Q: What does HSE06 give for In3Al6BC2 (space group C2/m) (remark: doubtful: the cell and its end members may not have kept one structure)?
A: The enthalpy of mixing ΔH_mix from the R-3m end members InAl2C and InAl2B is 3.758 meV/atom.